Crystal; Symmetry; measured; Theory; Remark; Result
BaCa2LaTe4; P2/m; -; r2SCAN+rVV10; -; "plasma frequency 2.83 eV; square root of the mean-square Fermi velocity 5.87 ×10⁵ m/s; ρλ 36.3 ×10⁻¹⁶ Ω m²; lowest free-carrier plasma energy 2.68 eV; plasma frequency along the direction where it is highest 2.97 eV; ρ × λ (best axis) 33.8 ×10⁻¹⁶ Ω m²"
AlIn2Y; P4/mmm; -; r2SCAN meta-GGA; -; "EFG Vzz (Y) 0.58 ×10²¹ V/m²; quadrupole asymmetry parameter for yttrium 0.00; EFG Vzz (In) 11.2 ×10²¹ V/m²; quadrupole asymmetry parameter for indium 0.12; magnitude of the In quadrupole coupling constant 210 MHz; maximum indium nuclear quadrupole resonance (NQR) frequency 34.9 MHz"
C13H18BrNO; P21; -; HSE06 hybrid DFT; -; computed electronic band gap 5.06 eV
Ba2CaTe4Y; P2/m; -; r2SCAN+rVV10; -; "unscreened intraband plasma energy 2.95 eV; smallest principal value of unscreened ħω_p 2.80 eV; energy of the lowest-lying plasmon 1.19 eV; optical transparency window width ΔE above the plasmon 1.56 eV; total solar absorptance of an opaque surface 74 %; luminous transmittance of a 10 nm thick film 89 %"
Fe3Y; R-3m; saturation moment per atom = 1.25 μB; r2SCAN meta-GGA; -; magnetization M 1.62 Bohr magnetons per atom
AgFrNpSe3; Cmcm; -; r2SCAN+rVV10; -; magnitude of the Np spin magnetic moment with spin-orbit coupling 2.93 μ_B
BiTe3Y4; I4/mmm; -; r2SCAN+rVV10; metallic, and in good metals electrons carry most of the heat; "bulk/shear modulus ratio 2.14; longitudinal elastic wave velocity (vl) 4.03 km/s; transverse sound velocity 2.16 km/s; average acoustic velocity 2.41 km/s; Debye characteristic temperature 233 K; lower limit of lattice thermal conductivity 0.49 W/mK"
PbS4ThTl2; P2/m; -; r2SCAN+rVV10; -; computed electronic band gap 1.48 eV